First-principles data

When SrHCl(001) on InP(100) is calculated with r²SCAN+rVV10, the work of separation is 0.579 J/m², the shortest distance across is 2.89 Å and the interface dipole is -0.279 eV.

We ran r²SCAN+rVV10 on NiGe(001) on ScTaO4(010) (remark: this method failed a lab check: work of separation) and found that its work of separation is 0.660 J/m².

When BaNb7O9(001) on AuSn(10-11) is calculated with r²SCAN+rVV10, the work of separation is 1.10 J/m², the shortest distance across is 2.20 Å and the contact potential is -3.43 eV.

When Ag3PSe4(010) on GaAs(111)A, lattice match 2 is calculated with r²SCAN+rVV10, the work of separation is 0.626 J/m², the shortest distance across is 2.53 Å and the interface dipole is 0.402 eV.